First-principles data

A-type O₃Sc₂ (0001), 11.1-Å-thick slab by DFT (PBEsol) -> mean nearest-neighbour (NN) spacing 2.105 Å, slab thickness between the outermost nuclei 9.617 Å, shortest interatomic contact 2.026 Å
ordered PbS₀.₇₅Se₀.₂₅ (112̄0) (R3̄m), 4.3-Å-thick slab by DFT (PBE) -> mean nearest-neighbour (NN) spacing 2.746 Å, slab thickness between the outermost nuclei 2.034 Å, shortest interatomic contact 2.727 Å